Calculated properties

According to revPBE, the (11-20) facet of trigonal GaAlBAs3 (P3m1) (3.8-Å-thick slab) has a calculated band gap of 1.68 eV.
According to r²SCAN, silicon replacing gallium (Si_Ga) in tetragonal Th2GaH4 (I4/mcm) (1/6 substitution) (remark: doubtful: the average over energy may be far from the value at the Fermi level itself, and can even change the other way) has a density of states within about 0.4 eV of the Fermi level of 0.237 states/eV per atom.